First-principles data

YNi4GaAl2 in R-3m by SevenNet-l3i5 (machine-learned potential) => bulk modulus 127 GPa